DFT results

ωB97M-V//ωB97X-D3(BJ) predicts that the gas-phase ion-pair formation e⁻ + tBuNHNH2 → (CH3)3CNNH2⁺ + H⁻ + e⁻ (parent molecule: tert-butylhydrazine) (remark: not checked against measurements) has a thermochemical threshold energy at 0 K of 9.15 eV.